Q: What does r2SCAN give for YScAsSe (space group R3m)?
A: The electric field gradient Vzz at Y is -2.12 ×10²¹ V/m², the EFG asymmetry (Y) is 0.00, the electric field gradient Vzz at Sc is 0.15 ×10²¹ V/m², the EFG asymmetry (Sc) is 0.00, the size of the Sc NMR quadrupolar coupling CQ is 0.782 MHz and the highest Sc NQR frequency is 0.168 MHz.